Calculated properties

Task: estimate the GGA-PBEsol result for cubic SnHfF$_{6}$ in Fm-3m, #225.
Answer: cell volume per atom 21.0 Å3/atom

Q: What does GGA-PBEsol give for orthorhombic Y$_{4}$AsBiSb$_{2}$ in Cmmm, #65?
A: The cell volume per atom is 27.7 Å3/atom.

Q: What does SevenNet-l3i5 (machine-learned potential) give for orthorhombic Cd$_{3}$S$_{2}$Se in Cmc2$_{1}$, #36?
A: The cell volume per atom is 27.4 Å3/atom.

Q: What does GGA-PBEsol give for RbNaMgCl4 in I4mm?
A: The cell volume per atom is 26.3 Å3/atom.